DFT results

0°-aligned MoS2/MoS2 bilayer with both layers on AbA sites, under a vertical pressure of 1 GPa, sites lettered from the bottom, anions in capitals; rev-vdW-DF2 (remark: not checked against measurements; sensitive to the choice of valence shells); GSFE (enthalpy) w.r.t. AbA BcB stacking 104.01 meV per unit cell; interlayer separation measured between the facing planes of atoms 3.502 Å
0°-aligned WSe2/WSe2 bilayer with both layers on AbA sites, under a vertical pressure of 4 GPa, sites lettered from the bottom, anions in capitals; HSE06-D3(BJ) on r2SCAN+rVV10 geometries (remark: not checked against measurements; sensitive to the layer spacing, which this method didn't relax); GSFE (enthalpy) w.r.t. AbA BcB stacking 284.99 meV per unit cell
parallel bilayer of H-MoTe2 in AbA AbA stacking, under a vertical pressure of 1 GPa, sites lettered from the bottom, anions in capitals; HSE06-D3(BJ) on r2SCAN+rVV10 geometries (remark: not checked against measurements; sensitive to the layer spacing, which this method didn't relax); GSFE (enthalpy) w.r.t. AbA BcB stacking 233.84 meV per unit cell